First-principles data

(015)-oriented Ga4Cu4Hf3 surface (Immm) by r²SCAN -> surface energy γ 1.82 J m-2
Ta2Ba2O7 (Cmcm) by derived from HSE06, and from the Bethe-Salpeter equation (on r²SCAN's bands, from G0W0's gap), with any spin-orbit correction -> optical gap (first bright exciton, SOC-corrected) 4.78 eV
Ag7Pt4 (Cm) by r²SCAN -> net magnetization 0.00 μB/atom
(110)-oriented chalcopyrite InCuTe2 surface by r²SCAN+rVV10 -> surface energy γ 0.47 J m-2
OsRu2V5 (I4/mmm) by r²SCAN+rVV10 -> density ρ 10.20 g cm⁻³, signed distance to the hull of all other phases (positive above) -7 meV atom⁻¹, crystal binding energy relative to isolated atoms 6.22 eV atom⁻¹, N(EF) 0.66 per eV per atom
CdCuAgSiTe4 (I-4) by r²SCAN+rVV10 -> κL along a at 300 K (BTE, r2SCAN) 2.09 W/(m·K), component of the lattice thermal conductivity tensor along b at 300 K (DFT-r2SCAN, BTE) 2.09 W/(m·K), r2SCAN BTE lattice thermal conductivity along c at 300 K 1.77 W/(m·K), Λ50 at 300 K (phonon BTE, r2SCAN) 88.2 nm, κL (avg., isotopically pure, 300 K, r2SCAN-BTE) 2.01 W/(m·K), r2SCAN BTE 4ph share of heat-carrying phonon scattering at T = 300 K 20.5 %
ZnBa2As2 (Ibam) by HSE06 with spin-orbit coupling where it matters, averaged at 300 K, over all directions -> average effective mass of holes with the HSE06 hybrid functional 0.68 m_0
SrTiB2O6 (R-3) by HSE06 -> calculated bandgap 4.86 eV
Cd11Na3 (Immm), wavelength: 950, thickness: 10 by r²SCAN+rVV10 -> plasma energy (minimum over polarisation directions) 4.67 eV, second-highest principal plasma energy divided by the highest 0.86, reflectivity R(λ = 950 nm) 79 %, localized surface plasmon resonance quality factor −ε1/ε2 at 950 nm 0.95, lightness L* 90, CIELAB red–green component 0.00
La4P3S (Cmmm) by r²SCAN -> density ρ 5.17 g cm⁻³, signed distance to the hull of all other phases (positive above) 2 meV atom⁻¹, crystal binding energy relative to isolated atoms 5.63 eV atom⁻¹, N(EF) 0.25 per eV per atom
In2Ba4Te2S5 (P4/mbm) by HSEsol -> ion-clamped dielectric constant 5.79, frequency of the lowest Γ-point optical mode 50 1/cm, highest zone-centre vibrational frequency including the LO shift 366 1/cm
SnCdTl2S4 (I-42m) by r²SCAN+rVV10 -> mean atomic volume 25.3 Å³/atom
ScCsO2 (Fd-3m) by r²SCAN -> bulk elastic modulus 69 GPa
CrMgP2O7 (C2) by HSE06, on the structure from r²SCAN+U, of the electrons alone, at long wavelengths -> linear birefringence 0.015, optical index n 1.677
Ag2CuGaO4 (P2/m) by r²SCAN+U -> calculated bandgap 0.45 eV
Ti3Zr3N (Fd-3m) by r²SCAN -> net transport spin polarization along the majority-spin direction -8 %, ωp,min over all directions 1.52 eV, free-carrier plasma frequency along the direction where it is highest 1.52 eV, ρλ figure of merit 36.3 10⁻¹⁶ Ω m², ρ × λ (best axis) 36.3 10⁻¹⁶ Ω m², (ρλ)_max (worst axis) 36.3 10⁻¹⁶ Ω m²